Calculations on the (001) intermetallic NiCu<sub>8</sub> surface (I4/mmm) (3.6 Å film) with hybrid DFT (HSE06) yield a mean density of states in a window of roughly ±0.2 eV centred on E<sub>F</sub> of 0.368 states/eV per atom.
With DFT (r2SCAN), we obtain for a (110)-cut slab of intermetallic Ag<sub>3</sub>Cu (about 8 Å thick ({100} on the underlying cubic axes)) (remark: doubtful) a mean density of states in a window of roughly ±0.2 eV centred on E<sub>F</sub> of 0.359 states/eV per atom.
Calculations on a (100)-cut slab of ordered Hf<sub>0.5</sub>Ti<sub>0.5</sub>C (about 10 Å thick ({110} on the underlying cubic axes)) with DFT (r2SCAN) yield a mean density of states in a window of roughly ±0.2 eV centred on E<sub>F</sub> of 0.325 states/eV per atom.
With vdW-DF, we obtain for the (10-10) surface of La2Ir (P-3m1) (14.6 Å film) a mean density of states in a window of roughly ±0.2 eV centred on E<sub>F</sub> of 1.054 states/eV per atom.
Calculations on intermetallic Nb<sub>2</sub>Ni<sub>7</sub> (C2/m) with hybrid DFT (HSE06) yield a mean density of states in a window of roughly ±0.2 eV centred on E<sub>F</sub> of 0.449 states/eV per atom.
With hybrid DFT (HSE06), we obtain for Au2CuZn4 (R-3m) a mean density of states in a window of roughly ±0.2 eV centred on E<sub>F</sub> of 0.229 states/eV per atom.
Calculations on a freestanding sheet of WReSe<sub>4</sub> (tungsten rhenium selenide) (Pmmn) (2 layers) with HSE06+D3(BJ) yield a mean density of states in a window of roughly ±0.2 eV centred on E<sub>F</sub> of 0.327 states/eV per atom.
Calculations on a (101)-cut slab of Sr<sub>3</sub>Co<sub>2</sub>O<sub>4</sub>Cl<sub>2</sub> (about 8 Å thick) with DFT (r2SCAN) yield a mean density of states in a window of roughly ±0.2 eV centred on E<sub>F</sub> of 0.148 states/eV per atom, an electron spin polarization in an energy window around E<sub>F</sub> of -66.42 % and a highest spin moment of any atom of 2.379 μB.